DFT results

At the r2SCAN on r2SCAN+rVV10 geometries level, an isolated slab with 5 metal-atom layers built from bulk ferroelectric Pca21 HfO2 in the (111) orientation (polar direction c, strained +1.5% along both in-plane directions, compensating ions added per 46 Å² cell: 1 OH⁻ on the positive side, 1 H⁺ on the negative side) (remark: not checked against measurements; sensitive to the arrangement of H) shows a vacuum level step across the film (positive-polarization side minus negative-polarization side) of 0.62 eV.
According to PBE0-D3(BJ)/SMD//B3LYP-D4, hydrolysis of the Ga–Sb bond in the GaSb cluster model GaCl2(H2O)-SbH2 by H2O in aqueous solution (hydrolysis in pure water, 3 additional explicit water molecules) (remark: this method missed its lab check; the metal has fewer neighbors than in many solids, so may react far more easily than its film; the metal may hold too few waters; ωB97M-V's barriers on metals are below measured ones) has an effective activation Gibbs energy at 25 °C (maximum rise above the lowest preceding minimum, reactants included) of 88.9 kJ mol⁻¹ and a per-bond log10 TST rate (rate in s⁻¹) in water alone at T = 25 °C of -2.8.
According to r2SCAN+rVV10 with HSE06 band edges, a substitutional lead impurity at the tungsten site (PbW) in 2H-Se2W (remark: a charge may not be stable) has a max. stable charge state q of 1 e.
At the r2SCAN+rVV10 level, the reaction O-H* + Hf(NMe2)4 → O-Hf(NMe2)3* + HNMe2 (Hf(NMe2)4 = tetrakis(dimethylamido)hafnium) at a full inhibitor layer of acetylacetone (enol) (bound by Hacac + OH* → C5H7O2* + H2O; 2.0 per nm²) on amorphous TiO2 film surface with an areal OH density of 4.1/nm² (1.46 nm² surface unit cell) (remark: one patch of a glass that a learned potential made) shows a Bader partial charge on the reacting H atom in the transition-state structure of 0.57 e, a Bader partial charge on the reacting Hf atom in the transition-state structure of 2.55 e and a Bader partial charge on the reacting N atom in the transition-state structure of -1.23 e.
At the r2SCAN+rVV10 level, one He atom in amorphous phase of Si4O5N2 (lowest-energy interstitial site of one cell, centre 2.82 Å from the nearest pristine host atom, shortest contact with the host He···O 2.83 Å) (remark: not checked against measurements; a learned potential made the glass) shows an E_sol (vs. free gas, < 0 if bound) of -0.04 eV and a zero-point energy (ZPE) contribution to the energy of solution of 0.02 eV.
At the PBEsol + Boltzmann transport level, the Al-Re compound Al6Re [Cmcm] (remark: the same calculation in r2SCAN missed its lab check) shows an a-axis phonon-limited resistivity at 373 K of 104 micro-ohm cm, a b-axis phonon-limited resistivity at 373 K of 48.6 micro-ohm cm, an electron-phonon resistivity at 373 K along [001] of 51.6 micro-ohm cm and an orientationally averaged phonon-limited resistivity at 373 K of 60.5 micro-ohm cm.
According to r2SCAN+rVV10, Pca2₁ HfO2 with 6.25% Y on cation sites and compensating vacancies on 1.56% of O sites, dopants filling adjacent cation planes perpendicular to the b axis in turn (polar–spacer layer exchange pathway, uniform ferroelectric switching in a Hf30Y2O63 supercell at zero stress) (remark: not checked against measurements) has an energy difference between the reversed and initial states at fixed dopant positions of 8.3 meV per formula unit and a c-axis spontaneous polarization, half the polarization change on switching of 49.9 μC/cm2.
According to HSE06 on r2SCAN geometries, an O atom (bonded to 1 In, 1 Ga and 2 Zn; 2.97 Å from the defect) at an O vacancy (charge 0; the missing O was bonded to 3 In and 1 Zn; nearest metals Zn at 1.6 Å, In at 2.0 Å, In at 2.3 Å, In at 2.5 Å and Zn at 3.0 Å) in InGaZnO4 (amorphous) (remark: such values missed their lab check; a learned potential made the glass) has a C_Q(¹⁷O) of 4.12 MHz.
At the rev-vdW-DF2 level, the reaction Ir(MeCp)(cod)* → Ir(cyclo[CCH2CH2CHCHCH2CH2CH])(MeCp)* + H* on Ir(111) (cod: 1,5-cyclooctadiene) (remark: this method puts whole depositions too far uphill) shows an energy of reaction with all species adsorbed separately of -2.64 eV.
At the RPBE level, one chlorine atom captured by a single vacancy in Ni [Fm-3m] (ferromagnetic state, vacancies in thermal equilibrium, HCl and H2 partial pressures both 1 bar, provided no compound forms) (remark: not checked against measurements) shows a log10 of the chlorine solubility (atoms per host atom) at 100 °C of -49.7, a log10 of the chlorine solubility (atoms per host atom) at 400 °C of -29.0 and a log10 of the chlorine solubility (atoms per host atom) at 800 °C of -19.3.
At the LAK + Boltzmann transport with a constant relaxation time level, barium iridium boride (BaIr2B2) [I4/mmm] (geometry optimized at the r²SCAN level) (remark: the same calculation in r2SCAN missed its lab check on Hall coefficients for a constant mean free path) shows a 295 K ordinary Hall coeff. (low field, B along a, − for electrons, + for holes) of -10.4 ×10⁻¹⁰ m³/C, an ordinary part of the weak-field Hall coefficient at 295 K for H//c (R_H < 0 if electron-like) of 9.97 ×10⁻¹⁰ m³/C and an orientationally averaged weak-field ordinary Hall coefficient at 295 K of -3.63 ×10⁻¹⁰ m³/C.
At the ωB97M-V//ωB97X-D3(BJ) level, gaseous IrOBr4⁺ (singlet, rearranged, cation of: tetrabromooxoiridium) shows an electronic energy of the triplet state with respect to the singlet state of 0.56 eV.
According to ωB97M-V with measured sublimation enthalpies and rev-vdW-DF2's formation energy of the solid, the reaction NbBr5(g) + Si2Cl6(g) + 11/2 H2(g) → NbSi2(s) + 5 HBr(g) + 6 HCl(g) (remark: this method missed its lab check) has a reaction enthalpy at 298 K of 4.85 eV.
At the DFT (r2SCAN) level, the 12 O atoms (those within 4 Å of the defect) at an O vacancy (charge +2; the missing O was bonded to 1 In and 3 Zn; nearest metals Zn at 1.8 Å, Zn at 2.4 Å, Zn at 2.5 Å, Zn at 2.9 Å and In at 3.2 Å) in amorphous mixed oxide of indium, gallium and zinc in the atomic proportions 5:1:6 (remark: not checked against measurements; a learned potential made the glass; without the cell's charged background, about 0.2 eV higher per unit of positive charge) shows an average initial-state O 1s core-level binding energy shift relative to the same atoms in the defect-free structure of -0.05 eV.
At the a collision-limit estimate on CCSD(T)//PBE0-D3(BJ) level, the gas-phase reaction LaCp2(SH) → LaCp2 + SH (remark: not checked against measurements; a large T1 diagnostic) shows a log10 of the upper limit to the high-pressure-limit rate constant (s⁻¹) at 200 °C of -27.8, a log10 of the upper limit to the high-pressure-limit rate constant (s⁻¹) at 300 °C of -20.0 and a log10 of the upper limit to the high-pressure-limit rate constant (s⁻¹) at 400 °C of -14.6.
At the HSE06 (partly with r2SCAN force constants) + T-matrix and Boltzmann transport level, a substitutional germanium impurity at the magnesium site (GeMg) in magnesium oxide (MgO) (1E20 defects/cc, defect charge +2, free-carrier scattering off) (remark: the same calculation in r2SCAN missed its lab check on dopants that give free carriers; the defect's scattering is probably a little low) shows a lattice thermal conductivity κ_L at 300 K including only the force-constant perturbation of the defect of 47.4 W/mK.
At the optB86b-vdW on r2SCAN geometries level, a substitutional silicon impurity at the carbon site (SiC) in tungsten carbide (W2C) [P-31m] (most favorable crystallographically distinct site, rich conditions limited only by the pure elements or spontaneous vacancies, no other intermetallics or compounds included) (remark: not checked against measurements) shows a dissolution energy of Si from bulk Si (W-rich) of 3.32 eV and a dissolution energy of Si from bulk Si (C-rich) of 3.48 eV.
According to DFT (PBEsol), V_{Ti}-mediated Ag_{Ti} diffusion in titanium nitride (TiN) (path: the lowest for long-range travel) (remark: a rival form or path lies close; not checked against measurements) has an activation volume for migration (positive when the barrier increases with pressure) of 5.4 Å3, a biaxial strain sensitivity of the activation energy for migration, (001) plane, tension positive, signed minimum over orientations of -184 meV/%, a highest slope of migration energy vs. tensile biaxial strain in the (001) plane among hop orientations of -152 meV/%, a lowest (signed) strain coefficient of the migration energy among orientations, under uniaxial tension along [100] of -77 meV/% and a maximum strain derivative of the migration barrier over orientations, uniaxial stress along [100] (tensile strain positive) of -50 meV/%.
According to RPBE//r2SCAN+rVV10, the etch step (*N)2(*NH)Si(OH) + HF(g) + H2O(g) → (*N)2(*NH)SiF + H2O(g) + H2O(g) (HF replacing OH, with H2O as the proton's relay) on NH2/NH-terminated β-Si3N4(0001) (6.0 NH2/nm², 6.0 NH/nm²) (1.50 nm² supercell) (remark: not checked against measurements) has a combined adsorption energy E_ads of both molecules in the pre-reaction complex (negative if favourable) of -0.72 eV, an energy of reaction for infinitely separated reactants and products of -0.39 eV, a reaction energy from separated reactants to adsorbed products of -0.61 eV and a desorption energy E_des of both gas-phase products of 0.22 eV.
According to ωB97M-V//ωB97X-D3(BJ), gaseous AlH2(SMe2) (name: (dimethyl sulfide)dihydridoaluminium) (remark: not checked against measurements) has an adiabatic electron affinity of 0.69 eV.
At the DFT (r2SCAN) level, substitutional scandium (ScTi) in hcp Ti (remark: the same calculation in PBEsol missed its lab check) shows a lowest principal value of the force dipole tensor (positive when it dilates the crystal) of 3.3 eV, an intermediate eigenvalue of the elastic dipole tensor (positive for lattice expansion) of 4.5 eV and an elastic dipole tensor, max. principal value (> 0 for expansion) of 4.5 eV.
According to DFT (r2SCAN), an O atom (bonded to 2 In and 1 Ga; 3.77 Å from the defect) at an O vacancy (charge 0; the missing O was bonded to 1 In and 2 Ga; nearest metals Ga at 1.6 Å, In at 2.2 Å, Ga at 3.1 Å, Ga at 3.7 Å and In at 3.8 Å) in amorphous In-Ga-O with In:Ga = 1:1 (remark: such values missed their lab check; a learned potential made the glass) has a C_Q(¹⁷O) of 4.82 MHz and a η (EFG) of 0.77.
At the DFT (r2SCAN) level, an In atom (bonded to 5 O and 1 H; to 6 O without the defect; 2.24 Å from the defect) at interstitial H (charge -1; as H on metal; nearest metals Ga at 1.6 Å, In at 2.2 Å, Zn at 3.2 Å, Zn at 3.3 Å and Zn at 3.3 Å) in amorphous In-Ga-Zn oxide (In:Ga:Zn = 3:1:2) (remark: not checked against measurements; a learned potential made the glass; usually not the lowest form at this charge; without the cell's charged background, about 0.2 eV higher per unit of positive charge; with the core hole its sign may differ) shows an initial-state In 1s binding energy relative to the average for indium in the defect-free film of 0.07 eV and an initial-state In 1s core-level shift (CLS) from the same atom's binding energy in the pristine structure of 0.34 eV.
At the r2SCAN+rVV10 level, a surface O atom (bonded to H and Si, and to Hf of the adsorbate; level with the adsorbate-free surface's top heavy atom) beside the adsorbed product of the step O-HfCl3* + MeNH2 → O-HfCl2(NHMe)* + HCl (earlier: HfCl4 binds at O-H and loses Cl as HCl) on (101) surface of α-cristobalite SiO2 with a single-silanol density of 4.9 nm⁻² (surface coverage 0.61 nm⁻²) (remark: the product may have lower forms) shows an O–H bond length of 0.97 Å, an O–Si bond length of 1.67 Å and a bond length between surface O and adsorbate Hf of 2.36 Å.
According to HISS, a regular As-As bond near the Al2O3/As-terminated In0.5Ga0.5As(001) interface (1.2 Å into the In0.5Ga0.5As from interface 2, the lower As-terminated (001) face of In0.5Ga0.5As against Al2O3, at a site bonded to 1 Al + 1 As + 1 Ga + 1 In, Fermi level at the VBM of In0.5Ga0.5As) (remark: one site in one model; includes a wider rearrangement of the stack; not checked against measurements) has a formation energy relative to the as-built neutral site at charge +1 of 0.06 eV.
According to rev-vdW-DF2//r2SCAN+rVV10, the etch step (*Si)GeCl3 → *SiCl + GeCl2(g) (GeCl2 leaving; once the site has reacted with 2 HCl) on dimerized Si0.5Ge0.5(100)-(2×1) with all dimer atoms singly capped by chlorine (cleaving the 2.16 and 2.45 Å bonds of the Ge initially bound to Cl (2.15, 2.16, 2.16 Å) and Si (2.45 Å), 1.22 nm² slab cell) (remark: r2SCAN+rVV10 missed its lab check on desorption; includes the strain of a crowded layer; may include the relief of strain in an etched pit; one random arrangement of the alloy) has an energy of reaction to form the isolated products of -0.04 eV and a desorption energy E_des of the volatile product of 0.33 eV.
At the a collision-limit estimate on r2SCAN-D4//PBE0-D3(BJ) level, the gas-phase reaction BH2(tBu) → BH2 + tBu (remark: not checked against measurements) shows a log10 of the upper limit to the high-pressure-limit rate constant (s⁻¹) at 200 °C of -21.2, a log10 of the upper limit to the high-pressure-limit rate constant (s⁻¹) at 300 °C of -14.2 and a log10 of the upper limit to the high-pressure-limit rate constant (s⁻¹) at 400 °C of -9.3.
According to DFT (r2SCAN), Y-doped wurtzite Al0.67Sc0.33N with Y on 8.33% of cation sites (Al28Sc16Y4N48 SQS (one configuration), (0001) film strained biaxially by -2%, homogeneous +P to -P or reverse switching through the layered hexagonal structure) has a c-axis spontaneous polarization, half the polarization change on switching of 115.2 μC/cm2.
At the DFT (r2SCAN) level, t-ZrO2:Zn (P42/nmc) with 3.12% Zn on the cation sublattice and 1.56% charge-compensating V_O on the O sublattice (in-plane lattice fixed to the polar phase's (111) plane at +2% biaxial strain, most stable orientation of this phase, one Zr31ZnO63 special quasirandom structure) (remark: the same calculation in r2SCAN+rVV10 missed its lab check; the tetragonal cell is distorted, and is tetragonal only on average) shows a direction-averaged clamped-strain static permittivity of 35.0, a zero-frequency out-of-plane permittivity, strain-clamped, with the fourfold axis roughly 55° from the film normal of 30.3, a lowest eigenvalue of the clamped static dielectric tensor of 20.3, an intermediate principal static dielectric constant (strain-clamped) of 37.9 and a highest principal static relative permittivity at constant strain of 46.8.
At the scalar-relativistic MP2 level, an isolated system of one neutral lutetium atom and one neutral iridium atom (lowest-lying state found, central collision (b = 0), energy in the centre-of-mass frame) (remark: not checked against measurements; less sure, as one determinant describes the pair poorly) shows a minimum interatomic separation R_min in a collision at 300 eV of 0.976 Å.
According to r2SCAN+rVV10, Co:ZrO2 in the antipolar Pbca phase, 6.25 cation% Co, with compensating V_O on 3.12% of O sites (cell and ions relaxed to zero stress, single Zr30Co2O62 SQS cell) has an effective coordination number of Co of 5.7, a mean bond distance of Co to its bonded neighbours of 2.135 Å, an effective coordination number of Zr of 6.7, a mean bond distance of Zr to its bonded neighbours of 2.141 Å, an effective coordination number of O of 3.4 and a mean bond distance of O to its bonded neighbours of 2.140 Å.
According to RPBE, Ni substitution for Si at the (101) TB in MnP-type NiSi (1 antisite/1.01 nm²) (remark: not checked against measurements; the fracture surfaces are metastable) has a change in interfacial cohesion per antisite atom from the Rice-Wang thermodynamic model (negative = embrittling), antisite atom staying in the site where the cleavage finds it of -0.41 eV.